When molybdenum impurity atoms dissolved in RuAl (ruthenium aluminide) (Pm-3m) (rich limits set by the pure elements or spontaneous vacancies, ignoring other compounds) is calculated with r2SCAN meta-GGA (remark: this method missed its lab check; this route is in doubt), the activation energy for Ru-vacancy-mediated diffusion at equilibrium under Ru-rich conditions, referenced to the most stable site is 5.90 eV, the Q (V_Al mechanism, equilibrium, Ru-rich, from the most stable site) is 6.57 eV, the Q (V_Ru mechanism, equilibrium, Al-rich, from the most stable site) is 2.43 eV and the activation energy for Al-vacancy-mediated diffusion at equilibrium under Al-rich conditions, referenced to the most stable site is 8.78 eV.